Calculated properties

P at the coincidence interface of Rh(111) with cubic (3C) SiC(111) terminated by Si, solute replacing Rh, d = 2.7 Å from the interface plane, solute density 1/0.75 nm⁻², coincidence cell 4:3, twist 30°, ε(SiC) = 0.7%, 0.7% by r2SCAN (remark: not checked against measurements; an idealized interface, with no sites tried inside the SiC) -> ΔE<sub>seg</sub> (bulk Rh substitutional reference, negative = exothermic segregation) -0.36 eV
interfacial P in the Rh(111)/N-TaN(0001) coincidence interface (N-terminated TaN, WC structure type), one impurity atom per 1.00 nm², near-coincidence match of 16:13 surface cells, in-plane rotation 13.9°, misfit accommodated by straining TaN 1.5% and 1.5% by RPBE (remark: not checked against measurements; an idealized interface, with no sites tried inside the TaN) -> ΔE<sub>seg</sub> for the most stable segregation site, bulk Rh substitutional reference (negative = attractive) -1.09 eV
F at the Σ7 symmetric tilt GB with (321) boundary plane and [-111] rotation axis in fcc Rh, most energetically favourable interstice, solute density of one atom per 0.81 nm² by r2SCAN (remark: this method missed its lab check) -> ΔE<sub>seg</sub> (bulk Rh substitutional reference, negative = exothermic segregation) -0.73 eV
cobalt at the coincidence-lattice interface of rhodium (111) with the (0001) face of β-phase Si<sub>3</sub>N<sub>4</sub>, solute replacing Rh, d = 1.1 Å from the interface plane, solute density 1/1.56 nm⁻², coincidence cell 25:3, twist 30°, ε(Si<sub>3</sub>N<sub>4</sub>) = 2%, 2% by r2SCAN (remark: not checked against measurements; an idealized interface, with no sites tried inside the Si3N4) -> ΔE<sub>seg</sub> (bulk Rh substitutional reference, negative = exothermic segregation) -0.30 eV
S at the Rh(111)/α-Al<sub>2</sub>O<sub>3</sub>(0001) coincidence interface with Al-terminated α-Al<sub>2</sub>O<sub>3</sub>, solute on the most open Rh site, one per 0.75 nm², 3:1 cell match, 30° rotation, Al<sub>2</sub>O<sub>3</sub> strain -2.2% and -2.2% by r2SCAN (remark: not checked against measurements; an idealized interface, with no sites tried inside the Al2O3; the cell's two interfaces act on each other across the thin layer; the host has moments that may be an artifact) -> ΔE<sub>seg</sub> (bulk Rh substitutional reference, negative = exothermic segregation) -0.12 eV
F at the coincidence-site interface formed by joining Rh(111) to Ti(0001), interstitial solute at its most stable position, 1.00 nm² of interface per solute, lattices rotated 13.9° and matched at 16:13 surface cells, imposed titanium strains 1.6% and 1.6% by r2SCAN (remark: not checked against measurements; an idealized interface, with no sites tried inside the Ti; a lower structure may exist) -> ΔE<sub>seg</sub> (bulk Rh substitutional reference, negative = exothermic segregation) -4.48 eV
solute P at the coherent Rh(111)/Ru(0001) heterointerface, 1 solute per 0.75 nm², 1:1 surface unit cell match, twist angle 0°, Ru strain -0.6% and -0.6% by PBEsol (remark: not checked against measurements; an idealized interface, with no sites tried inside the Ru) -> ΔE<sub>seg</sub> for the most stable segregation site, bulk Rh substitutional reference (negative = attractive) -0.02 eV
Si at the Rh(111)/TiN(111) coincidence interface with Ti-terminated TiN, one impurity atom per 1.00 nm², near-coincidence match of 16:13 surface cells, in-plane rotation 13.9°, misfit accommodated by straining TiN -0.4% and -0.4% by r2SCAN (remark: not checked against measurements; an idealized interface, with no sites tried inside the TiN) -> ΔE<sub>seg</sub> for the most stable segregation site, bulk Rh substitutional reference (negative = attractive) 0.03 eV
F at the coincidence interface of Rh(111) with N-terminated wurtzite AlN(000-1), substituting for Rh 2.8 Å from the interface plane, one solute atom per 0.75 nm², matched at 4:3 surface cells, rotated by 30°, AlN strained by -0.1% and -0.1% by r2SCAN (remark: not checked against measurements; an idealized interface, with no sites tried inside the AlN) -> ΔE<sub>seg</sub> (bulk Rh substitutional reference, negative = exothermic segregation) -0.34 eV
Cl at the Rh(111)/α-quartz SiO<sub>2</sub>(0001) coincidence interface with O-terminated SiO<sub>2</sub>, solute at the most stable interstitial site, one per 0.81 nm², 13:4 coincidence cell, 13.9° rotation, SiO<sub>2</sub> strained by -1.5% and -1.5% by r2SCAN (remark: not checked against measurements; an idealized interface, with no sites tried inside the SiO2; a lower, rearranged form isn't counted) -> ΔE<sub>seg</sub> (bulk Rh substitutional reference, negative = exothermic segregation) -2.44 eV